Simulation summary

compound & case & functional & remark & interlayer spacing between the facing atomic planes [Å] & electrostatic potential step (vacuum above minus below) [mV] & interlayer shear mode of rigid layers [cm-1] & interlayer breathing mode of rigid layers [cm-1] & electron transfer from the lower layer to the upper [×10¹² cm⁻²] \\
\hline
parallel heterobilayer of MgCl₂ on ZrS₂ with AbC AbC stacking & sites lettered from the bottom, anions in capitals, strained to a common lattice & r²SCAN+rVV10 & not checked against measurements & 3.081 & 93.1 & 20.3 & 41.1 & -2.29 \\